Crystal  Symmetry  System  Functional  Remark  Result  experimental value
BaO$_3$Zr  #123  +1.5% biaxial strain in the (001) plane  PBE  -  calculated widest gap near the Fermi level 3.035 eV; calculated gap between filled and empty levels 3.035 eV  unstrained BaO3Zr (cubic perovskite, Pm-3m): band gap = 5.3 eV
PbSe$_2$Zn  #160  -  HSE03  -  calculated smallest direct gap 1.036 eV  -
Al$_6$LuTh  #187  -  PBEsol  -  density of states within about 0.4 eV of the Fermi level 0.347 states/eV per atom  -
ordered Mg$_{0.5}$Zn$_{0.5}$O  #166  neutral oxygen-site vacancy, relative to the pure elements, supercell of 28 atoms  AM05  doubtful: it includes the strain energy of another functional's geometry  formation energy 5.38 eV  -
HfN  P63/mmc  (10-10) surface, 5.4 Å film  SevenNet-0 (machine-learned potential)  -  surface energy 1.85 J/m²  -
Cu$_2$InO$_4$Sc  #164  neutral indium-site vacancy, -1% biaxial strain in the (0001) plane, 32-atom supercell  LDA  doubtful  net spin moment of the cell 0.000 μB; largest spin moment on one atom 0.000 μB  -
nitratine (NNaO$_3$)  #167  neutral native nitrogen interstitial, relative to the pure elements, supercell of 30 atoms  r²SCAN  -  formation energy 2.45 eV  -
chalcopyrite-type P$_2$SiZn  -  -  MACE-MPA-0 (machine-learned potential)  -  formation energy -0.33 eV per atom  formation enthalpy = -123.9 kJ/mol
Cd$_2$HgSSe$_2$  #156  -  Stillinger-Weber (force field)  -  elastic Debye temperature 236.3 K  -
Cr$_3$NiSb$_4$  #164  -  LDA  -  net magnetic moment 1.02 μB per atom  -
MoS$_5$SeW$_2$  #8  2D slab, 1-layer slab  PBE+D3(BJ)  doubtful  ionization potential 5.50 eV  -
As$_3$Li$_4$PSe$_8$  #8  -  PET-OMat-S (machine-learned potential)  -  volume 22.4 Å³ per atom  -
Co$_4$NiSi$_{10}$  #12  neutral native silicon interstitial, 45-atom simulation cell  vdW-DF-cx  -  density of states within about 0.4 eV of the Fermi level 0.231 states/eV per atom  -
ordered Hf$_{0.25}$Zr$_{0.5}$Ti$_{0.25}$O$_2$  #82  neutral zirconium-site vacancy (4-fold site), relative to the pure elements, supercell of 24 atoms  MACE-MPA-0 (machine-learned potential)  -  formation energy 15.24 eV  -
HfSSe  -  neutral hafnium-site vacancy in a sheet, 36-atom simulation cell  HSE06  -  ionization potential 6.62 eV  -
InGa2As2Sb  P3m1  (11-20) surface, 6.4 Å film  r²SCAN  -  surface energy 0.49 J/m²  -